[r2SCAN meta-GGA] Ca5Au2N4 (P4/ncc, tetragonal), (001) surface: specific surface energy = 0.81 J m⁻²
[G0W0 from r2SCAN] wurtzite AlN: hole Fermi-surface complexity factor from one-shot GW = 2.4, hole mass mh at the G_0W_0 level (min. over directions) = 0.39 m₀, maximum directional hole effective mass (G₀W₀) = 3.54 m₀, assured Fermi surface complexity factor for holes from G0W0 = 2.4, assured valence-band density of states effective mass in the G0W0 approximation = 1.70 m₀
[r2SCAN meta-GGA] Sc4CO (Imma): E_f = -1.38 eV atom⁻¹
[r2SCAN with the gap of HSE06, with independent particles] Zn2TaN3 (Cmc21, orthorhombic): largest principal refractive index in the long-wavelength limit = 2.49, Wemple–DiDomenico oscillator energy = 7.2 eV